DFT results

Within r2SCAN meta-GGA, Ca3Ni7Al2 (space group R-3m, No. 166) is found to have an ε1 at 633 nm of -9.2 and an ε″(633 nm) of 14. ZrCuAl (space group Imm2, No. 44) was studied in r2SCAN meta-GGA, where its formation enthalpy equals -0.43 eV atom⁻¹. Within HSE06 hybrid DFT, GdRhAsO (space group P4/nmm) is found to have a calculated band gap of 0.00 eV. Within r2SCAN meta-GGA, CsAg2Ca2F7 (space group I4/mmm) is found to have a Cs 5p orbital occupancy per atom of 5.9, an occupied Cs 5p band center relative to the valence band maximum of -6.89 eV, an Ag 4d orbital occupancy per atom of 9.9, an occupied Ag 4d band center relative to the valence band maximum of -1.30 eV, a F 2p orbital occupancy per atom of 5.8 and an occupied F 2p band center relative to the valence band maximum of -3.45 eV.